## beta-Ca2SiO4 (P21/c), site: Ca1
r2SCAN+U, at the ground state's structure results
estimated E_CBM − E_5d for Eu²⁺: 0.56 eV

## Sr3(BO3)As (P63/mmc)
r2SCAN+U, at the ground state's structure results
estimated E_CBM − E_5d for Eu²⁺: 0.23 eV